Task: estimate the HSE06 result for Y adatom on a freestanding 2H-MoSe2 monolayer (remark: the same atoms are lower as another defect; such sites, shapes and spins missed their lab check).
Answer: Y height above the top atomic layer in charge state +1 1.93 Å, Bader charge on Y (q = +1) 1.35 e, nearest-neighbor distance of the Y atom (to Se) in the 0 charge state 2.72 Å, Y height above the top atomic layer in charge state 0 1.94 Å, Bader charge on Y (q = 0) 1.20 e and nearest-neighbor distance of the Y atom (to Se) in the -1 charge state 2.68 Å